DFT results

Task: estimate the r2SCAN-D4//ωB97X-D3(BJ) result for gaseous WF4Cl2 (name: dichlorotetrafluorotungsten) (remark: not checked against measurements).
Answer: vertical ionization energy 11.99 eV, adiabatic ionization energy 11.04 eV, vertical electron affinity 2.99 eV, adiabatic electron affinity 3.25 eV and anion vertical detachment energy 3.56 eV

Task: estimate the optB88-vdW//r2SCAN+rVV10 result for H2 adsorbed on a full inhibitor layer of pyridine (bound by pyridine → C5H4N* + ½ H2; 4.5 per nm²) on clean TiN(100) surface (supercell area of 1.78 nm²) (remark: r2SCAN+rVV10 missed its lab check on layers' densities and losses).
Answer: molecular adsorption energy (negative if bound) -0.14 eV